Within PBE, PdNiAu2 (P4/mmm) is found to have a c12 of 144.5 GPa, a c13 of 155.0 GPa, a c33 of 165.8 GPa, a c44 of 76.06 GPa, a largest local magnetic moment (spin contribution) of 0.440 μB and a ν_VRH of 0.420.

Within PBEsol, a neutral Mn vacancy (V_Mn) (site 2 of 2) in MnCr2O4 (F-43m) (cell size N_atoms = 28) is found to have an average outward displacement of the defect's nearest neighbors of 0.104 Å and a largest host-atom relaxation distance of 0.104 Å.

SrMg2FeH8 (P-3m1) was studied in AM05, where its theoretical minimum direct band gap equals 1.681 eV.

Within PBE, a substitutional As impurity at the S site (As_S) in NaInS2 (R-3m) (substitution level 1/14) is found to have a M_tot per cell of 1 μB and a largest local magnetic moment (spin contribution) of 0.529 μB.